| formula | space group | case | theory | remark | E_surf [J/m²] |
|---|---|---|---|---|---|
| LaS6Y3 (010) | P2_1/m | 7.9 Å film | SG4 | doubtful: it includes the strain energy of another functional's geometry | 0.8 |
| CoGaGe (110) | F-43m | 11.8 Å film | PET-OMat-S (machine-learned potential) | - | 1.1 |
| Ti2Co2Al | P4/mbm | (100) surface, 13.5 Å film | r²SCAN | - | 2.3 |
| K2PdS2 | Cmc21 | (010) surface, 11.5 Å film | r²SCAN | - | 0.6 |
| Co2Ni | I4/mmm | (100) surface, 4.9 Å film | DFT-LDA | doubtful: it includes the strain energy of another functional's geometry | 3.3 |
| Ag3Pt (010) | C2/m | 7.1 Å film | r²SCAN | - | 1.3 |
| Co4Pd (10-11) | P-3m1 | 8.8 Å film | MEAM (force field) | - | 2.1 |
| SnS (tin monosulfide) | I4/m | (100)-oriented surface, 11.1 Å film | LAK | doubtful: it includes the strain energy of another functional's geometry | 0.1 |